{"formula": "KLiTe", "sg": "P-6m2", "xc": "PET-MAD-S 1.6+D3(BJ) (machine-learned potential)", "Hill-averaged shear modulus GH [GPa]": 15.08, "Young's modulus (Voigt–Reuss–Hill average) [GPa]": 36.29, "single-crystal elastic constant C11 [GPa]": 52.31, "single-crystal elastic constant C12 [GPa]": 13.55, "single-crystal elastic constant C13 [GPa]": 5.33, "single-crystal elastic constant C33 [GPa]": 35.54}
{"formula": "Co2PbGe2", "sg": "P-3m1", "xc": "HSE", "remark": "without LO-TO splitting", "maximum zone-center phonon frequency (no LO-TO splitting) [cm⁻¹]": 337}
{"formula": "Nb₂MoO₈", "sg": "P1", "case": "+0.8% biaxial strain parallel to (001)", "xc": "DFT-LDA", "elastic strain energy [meV per atom]": 1.440, "average in-plane stress (tensile positive) [GPa]": 2.076}
{"formula": "Ca2VO3", "sg": "Immm", "case": "+0.8% uniaxial strain along [010]", "xc": "GGA-PBEsol", "highest phonon frequency at q = 0 for the cell used in the calculation [cm⁻¹]": 490.9, "largest local magnetic moment (spin contribution) [Bohr magnetons]": 2.106, "elastic strain energy [meV per atom]": 0.637, "σ (uniaxial, tension positive) [GPa]": 2.117}
{"formula": "Nb₂Ni", "sg": "I4/mcm", "xc": "GGA-PBEsol", "volume [Å³ per atom]": 15}
{"formula": "BiSeBr", "sg": "P6₃mc", "xc": "HSE06+D3", "calculated band gap [eV]": 2.0, "measured": "BiSeBr (Pnma): optical gap = 1.54 eV (light polarised E perpendicular to c)"}
{"formula": "SnSi₂Ge", "sg": "Cm", "xc": "GFN1-xTB (tight binding)", "volume [Å³ per atom]": 25}
{"formula": "Mo₇Ge", "sg": "Pm3̄", "xc": "MACE-MPA-0 (machine-learned potential)", "lowest zone-center optical phonon frequency (negative if imaginary) [cm⁻¹]": 90.65}